First-principles data

Calculations on the Be3 Ru4 Si1 (211) surface (space group #123) with r2SCAN yield a surface energy of 2.6 J/m2. Calculations on the (110) surface of Li2ZnBe3B2O8 (space group P-4) with r2SCAN yield a surface energy of 1.1 J/m2. With r2SCAN, we obtain for the (102) surface of MgPd11P2 (space group P4/mmm) a surface energy of 1.5 J/m2. With r2SCAN, we obtain for the (21-31) surface of YNiAl (space group P-62m) (no spin) a surface energy of 1.5 J/m2. Calculations on the (211) surface of Er2RuIr (space group Fm-3m) with r2SCAN yield a surface energy of 2.0 J/m2. Calculations on the (331) surface of TaIr6Ga (space group Fm-3m) with r2SCAN yield a surface energy of 2.7 J/m2. Calculations on the Ca2 Hf3 Mg2 O12 Zr1 (001) surface (space group #76) with r2SCAN yield a surface energy of 1.6 J/m2. Calculations on the Ni2 Ta3 Th1 (11-22) surface (space group #191) (no spin) with r2SCAN yield a surface energy of 2.2 J/m2. Calculations on the Cr4 Ge1 Mn3 S5 Se3 Zn2 (0001) surface (space group #157) with r2SCAN yield a surface energy of 0.6 J/m2. Calculations on the Hf3 P1 (141) surface (space group #82) with r2SCAN yield a surface energy of 2.0 J/m2. With r2SCAN, we obtain for the As3 Ru1 Y4 (310) surface (space group #221) (remark: perhaps lowered by a distortion) a surface energy of 0.8 J/m2. With r2SCAN, we obtain for the (001) surface of Ta2N3Cl (space group C2/m) a surface energy of 0.1 J/m2. Calculations on the Nb1 W9 (015) surface (space group #10) with r2SCAN yield a surface energy of 3.4 J/m2. Calculations on the CsCl-type MgPd (110) surface with r2SCAN yield a surface energy of 1.2 J/m2. With r2SCAN, we obtain for the In3 O2 Sr7 (010) surface (space group #65) a surface energy of 0.6 J/m2. Calculations on the As2 In1 Y2 (001) surface (space group #129) with r2SCAN yield a surface energy of 0.3 J/m2.